Relaxed structures from a DFT study of NH2 adsorbed on Mo(321) precovered with 1.2 PhEt per nm²

They can include metastable forms and reference structures, such as a clean host or a free molecule. Learned potentials proposed many of the starting structures, and made any amorphous part.

A slab (C16H22Mo99N), relaxed in rev-vdW-DF2 with the first 45 atoms held:
138
Lattice="13.6343 0 0 -5.9991 12.2436 0 0 0 27.5" pbc="T T F"
Mo 0 0 6
Mo 2.363 1.36 6
Mo 4.727 2.721 6
Mo 7.09 4.081 6
Mo 9.453 5.442 6
Mo -1.818 6.802 6
Mo 0.545 8.162 6
Mo 2.909 9.523 6
Mo 5.272 10.883 6
Mo 9.271 0.291 6.841
Mo 11.635 1.652 6.841
Mo 0.364 3.012 6.841
Mo 2.727 4.373 6.841
Mo 5.09 5.733 6.841
Mo 7.453 7.093 6.841
Mo -3.818 8.454 6.841
Mo -1.454 9.814 6.841
Mo 0.909 11.175 6.841
Mo 4.908 0.583 7.683
Mo 7.272 1.943 7.683
Mo 9.635 3.304 7.683
Mo -1.636 4.664 7.683
Mo 0.727 6.025 7.683
Mo 3.09 7.385 7.683
Mo 5.454 8.745 7.683
Mo 7.817 10.106 7.683
Mo -3.454 11.466 7.683
Mo 0.545 0.875 8.525
Mo 2.909 2.235 8.525
Mo 5.272 3.595 8.525
Mo 7.635 4.956 8.525
Mo 9.998 6.316 8.525
Mo -1.272 7.677 8.525
Mo 1.091 9.037 8.525
Mo 3.454 10.397 8.525
Mo 5.817 11.758 8.525
Mo 9.817 1.166 9.366
Mo 12.18 2.526 9.366
Mo 0.909 3.887 9.366
Mo 3.272 5.247 9.366
Mo 5.636 6.608 9.366
Mo 7.999 7.968 9.366
Mo -3.272 9.328 9.366
Mo -0.909 10.689 9.366
Mo 1.454 12.049 9.366
Mo 3.087 0.111 10.217
Mo 5.456 1.472 10.228
Mo 7.818 2.837 10.212
Mo 10.181 4.197 10.206
Mo -1.089 5.562 10.219
Mo 1.28 6.911 10.216
Mo 3.642 8.277 10.21
Mo 6.001 9.634 10.225
Mo -5.282 11.004 10.212
Mo 12.379 0.414 11.044
Mo 3.477 3.128 11.042
Mo 5.831 4.49 11.038
Mo 4.029 11.296 11.041
Mo 1.1 1.774 11.092
Mo 8.194 5.853 11.088
Mo -3.064 7.216 11.062
Mo -0.702 8.584 11.068
Mo 1.671 9.945 11.071
Mo 8.008 0.693 11.875
Mo 10.377 2.05 11.866
Mo -0.904 3.432 11.921
Mo 1.459 4.774 11.884
Mo 3.84 6.127 11.875
Mo 6.193 7.505 11.93
Mo 8.567 8.878 11.899
Mo -2.734 10.215 11.854
Mo -0.371 11.579 11.912
Mo 3.646 0.986 12.757
Mo 6.044 2.304 12.755
Mo 8.352 3.701 12.769
Mo 10.742 5.087 12.776
Mo -0.495 6.415 12.794
Mo 1.843 7.771 12.758
Mo 4.202 9.191 12.766
Mo 6.579 10.495 12.764
Mo -4.711 11.864 12.78
Mo 1.63 2.637 13.455
Mo 3.999 4.049 13.541
Mo 8.729 6.707 13.485
Mo -2.566 8.075 13.47
Mo -0.232 9.407 13.461
Mo 2.121 10.792 13.465
Mo 4.542 12.225 13.527
Mo 12.882 1.219 13.638
Mo 6.349 5.278 13.638
Mo 10.838 3.03 14.246
Mo 4.311 7.143 14.244
Mo 6.787 8.311 14.241
Mo -4.481 9.717 14.25
Mo 6.227 0.173 14.289
Mo 8.572 1.465 14.317
Mo -0.301 4.238 14.26
Mo 2.042 5.573 14.323
Mo -2.224 11.068 14.304
C 11.762 0.191 15.61
C 5.214 4.317 15.622
C 10.322 0.505 15.841
C 3.772 4.63 15.848
H 6.041 11.396 15.82
C 12.825 1.166 15.857
H 5.497 3.284 15.854
C 6.273 5.3 15.863
N -1.098 11.964 15.926
C -1.254 2.561 16.038
C 5.826 6.691 16.061
C 9.987 1.891 16.233
H 7.881 3.915 16.166
C 3.433 6.022 16.221
H -5.218 12.002 16.201
H 4.426 0.51 16.377
C 11.033 2.858 16.445
H -0.469 3.262 16.406
H 3.224 3.839 16.372
H 6.61 7.392 16.431
H 3.773 11.95 16.351
H 1.24 1.44 16.453
H 8.321 5.593 16.459
C 4.478 6.987 16.452
C 0.422 0.714 16.623
C 7.514 4.852 16.615
H -0.758 11.334 16.66
H 9.055 2.052 16.798
H 2.488 6.199 16.762
H 10.805 3.815 16.923
H 4.241 7.946 16.92
C 0.145 0.566 18.125
C 7.25 4.665 18.115
H 6.474 3.901 18.284
H 6.989 12.065 18.305
H -0.187 1.519 18.565
H 8.164 4.343 18.639
H 6.905 5.6 18.582
H 1.048 0.237 18.662

A slab (C16H22Mo99N), relaxed in rev-vdW-DF2 with the first 45 atoms held:
138
Lattice="13.6343 0 0 -5.9991 12.2436 0 0 0 27.5" pbc="T T F"
Mo 0 0 6
Mo 2.363 1.36 6
Mo 4.727 2.721 6
Mo 7.09 4.081 6
Mo 9.453 5.442 6
Mo -1.818 6.802 6
Mo 0.545 8.162 6
Mo 2.909 9.523 6
Mo 5.272 10.883 6
Mo 9.271 0.291 6.841
Mo 11.635 1.652 6.841
Mo 0.364 3.012 6.841
Mo 2.727 4.373 6.841
Mo 5.09 5.733 6.841
Mo 7.453 7.093 6.841
Mo -3.818 8.454 6.841
Mo -1.454 9.814 6.841
Mo 0.909 11.175 6.841
Mo 4.908 0.583 7.683
Mo 7.272 1.943 7.683
Mo 9.635 3.304 7.683
Mo -1.636 4.664 7.683
Mo 0.727 6.025 7.683
Mo 3.09 7.385 7.683
Mo 5.454 8.745 7.683
Mo 7.817 10.106 7.683
Mo -3.454 11.466 7.683
Mo 0.545 0.875 8.525
Mo 2.909 2.235 8.525
Mo 5.272 3.595 8.525
Mo 7.635 4.956 8.525
Mo 9.998 6.316 8.525
Mo -1.272 7.677 8.525
Mo 1.091 9.037 8.525
Mo 3.454 10.397 8.525
Mo 5.817 11.758 8.525
Mo 9.817 1.166 9.366
Mo 12.18 2.526 9.366
Mo 0.909 3.887 9.366
Mo 3.272 5.247 9.366
Mo 5.636 6.608 9.366
Mo 7.999 7.968 9.366
Mo -3.272 9.328 9.366
Mo -0.909 10.689 9.366
Mo 1.454 12.049 9.366
Mo 3.087 0.112 10.217
Mo 5.455 1.472 10.228
Mo 7.817 2.835 10.211
Mo 10.181 4.197 10.204
Mo -1.088 5.563 10.222
Mo 1.28 6.911 10.214
Mo 3.642 8.277 10.21
Mo 6.001 9.634 10.224
Mo -5.282 11.004 10.211
Mo 12.38 0.413 11.043
Mo 3.478 3.13 11.043
Mo 5.832 4.491 11.038
Mo 4.032 11.296 11.044
Mo 1.103 1.778 11.089
Mo 8.196 5.855 11.084
Mo -3.062 7.217 11.06
Mo -0.698 8.584 11.07
Mo 1.673 9.945 11.073
Mo 8.008 0.693 11.875
Mo 10.374 2.05 11.868
Mo -0.911 3.425 11.921
Mo 1.461 4.776 11.879
Mo 3.837 6.127 11.879
Mo 6.195 7.504 11.931
Mo 8.567 8.879 11.898
Mo -2.734 10.217 11.854
Mo -0.372 11.578 11.913
Mo 3.641 0.99 12.756
Mo 6.04 2.303 12.752
Mo 8.348 3.702 12.768
Mo 10.733 5.085 12.776
Mo -0.499 6.406 12.789
Mo 1.848 7.766 12.766
Mo 4.206 9.197 12.771
Mo 6.582 10.492 12.767
Mo -4.711 11.868 12.784
Mo 1.629 2.652 13.453
Mo 3.999 4.058 13.543
Mo 8.731 6.713 13.481
Mo -2.563 8.072 13.469
Mo -0.232 9.403 13.463
Mo 2.119 10.795 13.466
Mo 4.545 12.232 13.538
Mo 12.887 1.212 13.614
Mo 6.357 5.273 13.624
Mo -0.327 4.22 14.243
Mo 4.338 7.169 14.248
Mo 6.79 8.315 14.25
Mo -4.478 9.72 14.25
Mo 6.226 0.177 14.288
Mo 8.563 1.473 14.316
Mo 10.829 3.046 14.253
Mo 2.056 5.612 14.343
Mo -2.231 11.07 14.301
C 11.744 0.275 15.647
C 5.204 4.341 15.647
C 10.297 0.564 15.848
C 12.743 1.303 15.858
H 5.507 3.314 15.87
C 3.762 4.64 15.858
C 6.221 5.356 15.858
H 6.056 11.494 15.871
N -1.099 11.967 15.922
C 12.295 2.681 16.099
C 5.786 6.734 16.107
H 0.088 1 16.243
C 9.936 1.952 16.229
H 7.194 5.039 16.246
H 1.144 5.99 16.174
C 3.388 6.03 16.237
H 4.422 0.512 16.371
H 3.223 3.834 16.367
H 3.758 12.006 16.365
C 10.937 2.958 16.484
H -0.566 3.39 16.474
C 4.426 7.005 16.471
H 6.557 7.434 16.491
H -0.761 11.336 16.656
H 8.973 2.102 16.751
H -2.402 5.045 16.902
C 2.027 6.27 16.86
H 4.167 7.957 16.943
H 9.553 4.521 16.984
H 1.893 7.352 17.018
C 10.584 4.218 17.239
H 1.803 4.401 17.976
C 1.763 5.486 18.149
H 0.767 5.727 18.55
C 10.718 4.025 18.757
H 2.517 5.737 18.91
H 11.75 3.754 19.028
H 10.055 3.222 19.113
H 10.455 4.949 19.292

A slab (C16H22Mo99N), relaxed in rev-vdW-DF2 with the first 45 atoms held:
138
Lattice="13.6343 0 0 -5.9991 12.2436 0 0 0 27.5" pbc="T T F"
Mo 0 0 6
Mo 2.363 1.36 6
Mo 4.727 2.721 6
Mo 7.09 4.081 6
Mo 9.453 5.442 6
Mo -1.818 6.802 6
Mo 0.545 8.162 6
Mo 2.909 9.523 6
Mo 5.272 10.883 6
Mo 9.271 0.291 6.841
Mo 11.635 1.652 6.841
Mo 0.364 3.012 6.841
Mo 2.727 4.373 6.841
Mo 5.09 5.733 6.841
Mo 7.453 7.093 6.841
Mo -3.818 8.454 6.841
Mo -1.454 9.814 6.841
Mo 0.909 11.175 6.841
Mo 4.908 0.583 7.683
Mo 7.272 1.943 7.683
Mo 9.635 3.304 7.683
Mo -1.636 4.664 7.683
Mo 0.727 6.025 7.683
Mo 3.09 7.385 7.683
Mo 5.454 8.745 7.683
Mo 7.817 10.106 7.683
Mo -3.454 11.466 7.683
Mo 0.545 0.875 8.525
Mo 2.909 2.235 8.525
Mo 5.272 3.595 8.525
Mo 7.635 4.956 8.525
Mo 9.998 6.316 8.525
Mo -1.272 7.677 8.525
Mo 1.091 9.037 8.525
Mo 3.454 10.397 8.525
Mo 5.817 11.758 8.525
Mo 9.817 1.166 9.366
Mo 12.18 2.526 9.366
Mo 0.909 3.887 9.366
Mo 3.272 5.247 9.366
Mo 5.636 6.608 9.366
Mo 7.999 7.968 9.366
Mo -3.272 9.328 9.366
Mo -0.909 10.689 9.366
Mo 1.454 12.049 9.366
Mo 3.087 0.112 10.215
Mo 5.457 1.474 10.223
Mo 7.824 2.831 10.222
Mo 10.185 4.201 10.207
Mo -1.092 5.559 10.219
Mo 1.272 6.92 10.219
Mo 3.64 8.271 10.218
Mo 6.003 9.637 10.213
Mo -5.281 11.004 10.212
Mo 12.381 0.419 11.041
Mo 5.839 4.485 11.04
Mo 8.206 5.849 11.042
Mo 4.029 11.292 11.033
Mo 1.1 1.776 11.092
Mo 3.486 3.138 11.072
Mo -3.081 7.219 11.087
Mo -0.705 8.586 11.068
Mo 1.658 9.945 11.071
Mo 8.004 0.686 11.873
Mo 10.382 2.05 11.871
Mo -0.892 3.437 11.926
Mo 1.47 4.8 11.906
Mo 3.826 6.13 11.881
Mo 6.196 7.475 11.862
Mo 8.554 8.869 11.923
Mo -2.736 10.22 11.856
Mo -0.372 11.591 11.915
Mo 8.391 3.686 12.733
Mo 4.19 9.148 12.741
Mo 6.568 10.512 12.737
Mo 3.645 0.959 12.775
Mo 6.05 2.332 12.781
Mo 10.721 5.102 12.786
Mo -0.522 6.434 12.795
Mo 1.853 7.777 12.774
Mo -4.703 11.856 12.793
Mo 1.64 2.614 13.478
Mo 3.963 3.968 13.464
Mo 6.37 5.408 13.539
Mo -2.542 8.11 13.469
Mo -0.226 9.43 13.472
Mo 2.124 10.788 13.452
Mo 4.54 12.213 13.524
Mo 12.887 1.213 13.649
Mo 8.707 6.665 13.644
Mo -0.308 4.24 14.246
Mo 6.641 8.474 14.226
Mo 6.234 0.204 14.301
Mo 8.586 1.454 14.312
Mo 10.872 3.024 14.256
Mo 2.042 5.621 14.251
Mo 4.372 6.914 14.294
Mo -4.478 9.696 14.262
Mo -2.185 11.092 14.329
C 11.742 0.139 15.596
C 7.583 5.728 15.637
C 10.309 0.48 15.832
C 6.129 5.994 15.845
H 5.993 11.336 15.79
C 12.835 1.078 15.858
H 7.895 4.704 15.869
C 8.603 6.75 15.874
N -1.086 12.003 15.951
C -1.212 2.476 16.06
C 8.113 8.132 16.059
C 10.004 1.876 16.222
H 10.309 5.481 16.168
C 5.746 7.376 16.211
H -5.237 11.876 16.164
H 3.749 11.935 16.348
H 4.452 0.572 16.377
H -0.414 3.156 16.43
H 5.603 5.187 16.368
C 6.751 8.378 16.444
H 1.246 1.292 16.49
C 11.082 2.804 16.455
H -3.024 7.174 16.512
H 8.87 8.851 16.453
C 0.412 0.577 16.622
C 9.861 6.37 16.636
H 4.785 7.528 16.73
H -0.742 11.395 16.7
H 9.08 2.061 16.792
H 6.477 9.326 16.916
H 10.892 3.731 16.998
C 0.116 0.369 18.113
C 9.587 6.127 18.126
H 8.874 5.299 18.265
H 6.94 11.882 18.255
H -0.197 1.31 18.594
H 9.153 7.02 18.604
H -4.993 12.24 18.642
H 10.514 5.874 18.662

A slab (C16H22Mo99N), relaxed in rev-vdW-DF2 with the first 45 atoms held:
138
Lattice="13.6343 0 0 -5.9991 12.2436 0 0 0 27.5" pbc="T T F"
Mo 0 0 6
Mo 2.363 1.36 6
Mo 4.727 2.721 6
Mo 7.09 4.081 6
Mo 9.453 5.442 6
Mo -1.818 6.802 6
Mo 0.545 8.162 6
Mo 2.909 9.523 6
Mo 5.272 10.883 6
Mo 9.271 0.291 6.841
Mo 11.635 1.652 6.841
Mo 0.364 3.012 6.841
Mo 2.727 4.373 6.841
Mo 5.09 5.733 6.841
Mo 7.453 7.093 6.841
Mo -3.818 8.454 6.841
Mo -1.454 9.814 6.841
Mo 0.909 11.175 6.841
Mo 4.908 0.583 7.683
Mo 7.272 1.943 7.683
Mo 9.635 3.304 7.683
Mo -1.636 4.664 7.683
Mo 0.727 6.025 7.683
Mo 3.09 7.385 7.683
Mo 5.454 8.745 7.683
Mo 7.817 10.106 7.683
Mo -3.454 11.466 7.683
Mo 0.545 0.875 8.525
Mo 2.909 2.235 8.525
Mo 5.272 3.595 8.525
Mo 7.635 4.956 8.525
Mo 9.998 6.316 8.525
Mo -1.272 7.677 8.525
Mo 1.091 9.037 8.525
Mo 3.454 10.397 8.525
Mo 5.817 11.758 8.525
Mo 9.817 1.166 9.366
Mo 12.18 2.526 9.366
Mo 0.909 3.887 9.366
Mo 3.272 5.247 9.366
Mo 5.636 6.608 9.366
Mo 7.999 7.968 9.366
Mo -3.272 9.328 9.366
Mo -0.909 10.689 9.366
Mo 1.454 12.049 9.366
Mo 3.097 0.11 10.217
Mo 5.461 1.476 10.209
Mo 7.818 2.832 10.224
Mo 10.169 4.202 10.211
Mo -1.096 5.553 10.216
Mo 1.275 6.915 10.229
Mo 3.639 8.277 10.21
Mo 6 9.638 10.206
Mo -5.27 11.004 10.22
Mo 5.851 4.496 11.043
Mo 8.199 5.856 11.046
Mo -0.705 8.57 11.043
Mo 1.654 9.93 11.039
Mo 12.39 0.415 11.06
Mo 1.117 1.784 11.068
Mo 3.49 3.146 11.072
Mo -3.08 7.218 11.089
Mo 4.018 11.297 11.086
Mo 8.01 0.699 11.93
Mo 10.385 2.077 11.898
Mo -0.92 3.414 11.857
Mo 1.441 4.774 11.91
Mo 3.83 6.137 11.874
Mo 6.193 7.492 11.872
Mo 8.552 8.871 11.926
Mo -2.721 10.217 11.881
Mo -0.341 11.569 11.872
Mo 1.856 7.742 12.747
Mo 3.665 0.975 12.755
Mo 6.016 2.39 12.771
Mo 8.396 3.685 12.764
Mo 10.736 5.064 12.786
Mo -0.541 6.431 12.755
Mo 4.175 9.137 12.777
Mo 6.563 10.53 12.779
Mo -4.674 11.854 12.796
Mo 12.889 1.272 13.47
Mo 1.586 2.602 13.46
Mo 3.942 4.007 13.461
Mo 6.357 5.43 13.539
Mo -2.551 8.082 13.454
Mo -0.175 9.496 13.546
Mo 4.545 12.153 13.484
Mo 8.707 6.652 13.62
Mo 2.177 10.715 13.616
Mo 6.13 0.35 14.247
Mo 8.603 1.509 14.243
Mo 6.677 8.503 14.25
Mo 10.968 2.916 14.252
Mo -0.42 4.264 14.305
Mo 2.017 5.598 14.267
Mo 4.396 6.949 14.334
Mo -4.481 9.682 14.267
Mo -2.136 11.018 14.317
C 7.564 5.697 15.65
C 1.032 9.821 15.65
H 7.869 4.669 15.862
N 0.717 5.16 15.926
C 6.119 5.988 15.855
C 8.573 6.714 15.862
H 1.344 8.8 15.89
C -0.414 10.109 15.852
C 2.029 10.856 15.855
C 8.134 8.094 16.099
C 1.578 12.231 16.111
H 9.551 6.401 16.241
H 3.505 7.288 16.203
C 5.742 7.375 16.245
H 3.01 10.562 16.245
C -0.78 11.502 16.215
H 5.586 5.176 16.361
H 0.235 5.946 16.377
H -0.956 9.314 16.378
C 6.219 0.267 16.481
H 8.348 0.693 16.491
C 6.773 8.354 16.474
H 8.903 8.799 16.484
H 1.053 4.525 16.656
H -1.749 11.658 16.725
H 4.839 1.848 16.932
H 6.533 2.341 16.928
C 4.383 7.598 16.878
H 6.509 9.309 16.939
H 4.235 8.678 17.034
C 5.852 1.527 17.229
H 4.204 5.736 18.012
C 4.153 6.821 18.179
H 3.163 7.054 18.598
C 5.919 1.322 18.75
H 4.919 7.09 18.921
H 5.226 0.532 19.073
H 6.933 1.03 19.062
H 5.652 2.248 19.281

A slab (C16H20Mo99), relaxed in rev-vdW-DF2 with the first 45 atoms held:
135
Lattice="13.6343 0 0 -5.9991 12.2436 0 0 0 27.5" pbc="T T F"
Mo 0 0 6
Mo 2.363 1.36 6
Mo 4.727 2.721 6
Mo 7.09 4.081 6
Mo 9.453 5.442 6
Mo -1.818 6.802 6
Mo 0.545 8.162 6
Mo 2.909 9.523 6
Mo 5.272 10.883 6
Mo 9.271 0.291 6.841
Mo 11.635 1.652 6.841
Mo 0.364 3.012 6.841
Mo 2.727 4.373 6.841
Mo 5.09 5.733 6.841
Mo 7.453 7.093 6.841
Mo -3.818 8.454 6.841
Mo -1.454 9.814 6.841
Mo 0.909 11.175 6.841
Mo 4.908 0.583 7.683
Mo 7.272 1.943 7.683
Mo 9.635 3.304 7.683
Mo -1.636 4.664 7.683
Mo 0.727 6.025 7.683
Mo 3.09 7.385 7.683
Mo 5.454 8.745 7.683
Mo 7.817 10.106 7.683
Mo -3.454 11.466 7.683
Mo 0.545 0.875 8.525
Mo 2.909 2.235 8.525
Mo 5.272 3.595 8.525
Mo 7.635 4.956 8.525
Mo 9.998 6.316 8.525
Mo -1.272 7.677 8.525
Mo 1.091 9.037 8.525
Mo 3.454 10.397 8.525
Mo 5.817 11.758 8.525
Mo 9.817 1.166 9.366
Mo 12.18 2.526 9.366
Mo 0.909 3.887 9.366
Mo 3.272 5.247 9.366
Mo 5.636 6.608 9.366
Mo 7.999 7.968 9.366
Mo -3.272 9.328 9.366
Mo -0.909 10.689 9.366
Mo 1.454 12.049 9.366
Mo 3.092 0.116 10.219
Mo 5.455 1.476 10.224
Mo 7.82 2.836 10.211
Mo 10.182 4.199 10.204
Mo -1.085 5.559 10.219
Mo 1.282 6.908 10.212
Mo 3.646 8.277 10.207
Mo 6.007 9.634 10.223
Mo -5.27 11.004 10.217
Mo 12.383 0.412 11.043
Mo 3.475 3.13 11.043
Mo 5.834 4.492 11.039
Mo 4.03 11.296 11.042
Mo 1.102 1.779 11.092
Mo 8.197 5.858 11.084
Mo -3.058 7.224 11.065
Mo -0.695 8.58 11.07
Mo 1.677 9.938 11.072
Mo 8.009 0.693 11.88
Mo 10.377 2.047 11.868
Mo -0.91 3.425 11.926
Mo 1.464 4.775 11.88
Mo 3.837 6.128 11.879
Mo 6.2 7.504 11.929
Mo 8.578 8.882 11.905
Mo -2.696 10.241 11.904
Mo -0.345 11.59 11.901
Mo 6.034 2.328 12.739
Mo 3.648 1.013 12.768
Mo 8.347 3.706 12.763
Mo 10.733 5.085 12.772
Mo -0.496 6.403 12.79
Mo 1.846 7.765 12.77
Mo 4.21 9.197 12.769
Mo 6.579 10.497 12.764
Mo -4.729 11.884 12.783
Mo 1.629 2.662 13.457
Mo 4.001 4.064 13.543
Mo 8.739 6.707 13.488
Mo -2.557 8.036 13.484
Mo -0.219 9.383 13.485
Mo 2.135 10.775 13.468
Mo 4.545 12.229 13.537
Mo 12.886 1.207 13.625
Mo 6.356 5.279 13.627
Mo 6.209 0.157 14.219
Mo 10.818 3.041 14.247
Mo -0.332 4.221 14.247
Mo 4.332 7.169 14.247
Mo -4.509 9.699 14.232
Mo -2.177 11.041 14.217
Mo 8.553 1.471 14.304
Mo 2.056 5.613 14.348
Mo 6.793 8.318 14.252
C 5.209 4.345 15.645
C 11.733 0.263 15.651
C 10.286 0.55 15.845
C 12.732 1.29 15.864
H 5.508 3.316 15.865
C 3.766 4.643 15.858
C 6.224 5.359 15.86
H 6.043 11.482 15.874
C 12.284 2.668 16.097
C 5.788 6.739 16.101
C 9.923 1.942 16.218
H 1.149 5.981 16.184
C 3.392 6.029 16.243
H 0.076 0.987 16.251
H 7.196 5.044 16.253
H 3.229 3.832 16.363
H 3.746 11.995 16.364
C 10.925 2.948 16.475
H -0.579 3.376 16.476
C 4.428 7.008 16.468
H 6.559 7.44 16.487
H 8.96 2.094 16.739
H -2.413 5.033 16.897
C 2.031 6.266 16.869
H 4.168 7.96 16.94
H 9.542 4.512 16.976
H 1.892 7.346 17.026
C 10.572 4.207 17.231
H 1.82 4.395 17.986
C 1.774 5.479 18.158
H 0.778 5.717 18.562
C 10.704 4.011 18.749
H 2.528 5.736 18.917
H 11.735 3.737 19.02
H 10.039 3.21 19.104
H 10.444 4.936 19.285
